Computed values

Q: What does r²SCAN give for a Zn atom (with a share of the trapped electrons; neighbours O at 2.00, 2.05 and 2.12 Å; nearest metal Zn at 2.61 Å; 1.41 Å from the defect) at an O vacancy (charge 0; the missing O was bonded to 1 Ga and 3 Zn; nearest metals Zn at 1.4 Å, Zn at 1.8 Å, Zn at 1.9 Å, Ga at 3.0 Å and Zn at 3.4 Å) in amorphous Ga-Zn mixed oxide with a molar Ga-to-Zn ratio of 1:5 (remark: such values missed their lab check; a learned potential made the glass; includes a lasting rearrangement of the glass)?
A: The C_Q(⁶⁷Zn) is -13.1 MHz and the asymmetry parameter of the nuclear quadrupole interaction is 0.42.